DFT results

| compound | space group | theory | calculated band gap [eV] |
|---|---|---|---|
| KNaGdTaO5 | No. 129 | HSE06 | 4.86 |